DFT results

PBE predicts that a WGeSi(100) slab in #107 (8.2 Å thin film) has a density of states within about 0.2 eV of the Fermi energy of 0.557 states/eV per atom.
PBE gives CdIn2Se4 in I-42m a V/N of 29.9 Å³ per atom.